With DFT-r2SCAN, we obtain for an In atom (with a share of the trapped electrons; neighbours O at 2.04, 2.12, 2.16, 2.29 and 2.52 Å; nearest metal In at 2.85 Å; 4.98 Å from the defect) at interstitial H (charge -1; as a hydroxyl; nearest metals Ga at 2.7 Å, In at 2.8 Å, In at 2.8 Å, Zn at 2.9 Å and In at 2.9 Å) in InGaZnO$_{4}$ in the amorphous phase (remark: a learned potential made the glass; it may ionize in a larger cell; metals trap two of the electrons, and in HSE06 such forms are almost never as stable as charge +1) a s-electron gain inside the atomic sphere vs. the same atom with no defect of 0.05.
Calculations on the loss of one H atom from adsorbed CH$_{3}$CHNHCH$_{3}$ to the Ru(0001) surface, leaving CH$_{3}$CNHCH$_{3}$* and H* with optB88-vdW//rev-vdW-DF2 (remark: the same calculation in rev-vdW-DF2 missed its lab check) yield a transition-state energy relative to the adsorbed reactant of 0.35 eV.
Calculations on the Si PKA in Si in Fd-3m (struck atom bonded to 4 Si, 35.7 eV transferred, single event, 144 atoms per cell, 0 K, initial momentum along [-1 -0.52 -0.09], 43° off the direction to a bonded atom, Si lying 3.7 Å downrange at a lateral offset of 1.2 Å) with r2SCAN molecular dynamics yield an excess potential energy over the defect-free crystal at t = 3.62 fs of 2.01 eV, an excess potential energy over the defect-free crystal at t = 5.11 fs of 3.69 eV, an excess potential energy over the defect-free crystal at t = 7.42 fs of 6.14 eV, an excess potential energy over the defect-free crystal at t = 11.48 fs of 6.78 eV, an excess potential energy over the defect-free crystal at t = 16.51 fs of 8.58 eV and an excess potential energy over the defect-free crystal at t = 24.59 fs of 20.85 eV.
With r2SCAN+rVV10, we obtain for an inhibitor layer of p-toluidine (bound by toluidine + OH* → C7H8N* + H2O) on amorphous SiO$_{2}$ surface with an OH density of 4.1 nm⁻² (inhibitor coverage 0.7 nm⁻² (molecules), 1.45 nm² cell) (remark: one patch of a glass that a learned potential made; the slab has a lower form; this layer may not form) a mean d(N-Si) of the bonds to the surface of 1.71 angstrom, a mean Bader charge summed over the atoms of a molecule's largest adsorbed fragment of -0.76 e and a Δμ$_{z}$ of the cell relative to the uninhibited surface, with z along the outward normal and positive meaning positive end outward of 0.03 e Å.
Calculations on *SiH$_{2}$OH → *SiHOH + *H on Mo$_{3}$Si(110) (Si-terminated) with r2SCAN+rVV10//rev-vdW-DF2 (remark: the same calculation in rev-vdW-DF2 missed its lab check; the top lies below the separated reactants or products) yield a transition-state energy relative to the adsorbed reactant of 0.12 eV.
Calculations on the complex formed by interstitial nitrogen and a silicon-on-hafnium substitution in baddeleyite-type HfO$_{2}$ (q = +3) with DFT-r2SCAN yield a Hf Bader charge (mean of 2 atoms, 3.5 Å from defect centre) of 2.65 e, a Bader charge on a single O atom at 3.5 Å from the defect centre of -1.31 e, a Hf Bader charge (mean of 2 atoms, 3.7 Å from defect centre) of 2.65 e and a Bader charge on a single O atom at 3.9 Å from the defect centre of -1.34 e.
With PBEsol ΔSCF on r2SCAN+rVV10 geometries, we obtain for a surface Mo atom (bonded to H and 10 Mo, and to Si of the adsorbate; level with the adsorbate-free surface's top heavy atom) beside the adsorbed product of the step SiHMe3 → SiMe3* + H* on bare Mo(110) surface (adsorbate coverage of 0.89 per nm²) (remark: its lab check passed, but had no case like this; the product may have lower forms) a BE(Mo 3d5/2) relative to the Fermi edge with single-line experimental calibration of 227.69 eV and a ΔE$_{B}$(Mo 3d5/2) relative to the substrate line of -0.21 eV.
Calculations on gaseous ZnMe2(NCMe) (name: (acetonitrile)dimethylzinc) with B2GP-PLYP-D3(BJ)//ωB97X-D3(BJ) (remark: not checked against measurements) yield a vertical ionisation energy (VIE) of 8.45 eV and an adiabatic ionization potential of 7.47 eV.
With ωB97X-D3(BJ), we obtain for the gas-phase protolysis Rh(cod)Cp + HCOOH → Rh(HCOO)(cod) + CpH (cod: 1,5-cyclooctadiene) a S(TS) − S(separated reactants) at 298 K and 1 bar on the singlet spin surface of -177.2 J/(mol K) and a ZPE contribution to ΔH‡ relative to the separated reactants on the singlet surface of -10.4 kJ/mol.
Calculations on sodium interstitial in amorphous TiSi$_{2}$O$_{6}$ (in charge state +1, mean value across supercells) with r2SCAN+rVV10 on r2SCAN geometries (remark: not checked against measurements; a learned potential made the glass) yield an activation barrier for moving 10 Å from the ground-state site of 0.61 eV.
With DFT-HSE06, we obtain for wurtzite AlN with Y on 50% of the cation sites (stress-free, one quasi-random Al24Y24N48 cell) (remark: not checked against measurements) a lattice parameter a of 3.514 angstrom and a lattice parameter c of 5.137 angstrom.
With r2SCAN+rVV10//rev-vdW-DF2, we obtain for CHOH on the Al/Ni-terminated (110) surface of NiAl (remark: the same calculation in rev-vdW-DF2 missed its lab check) an energy of formation from CH$_{4}$(g), H$_{2}$O(g) and H$_{2}$(g) of 1.98 eV.